Simulation summary

Formula, Space group, System, Method, Hole mass (harmonic mean over directions) [m_e]
Ga3AlAs4, Amm2, -4.5% axial strain in the [001] direction, DFT-r2SCAN, 0.119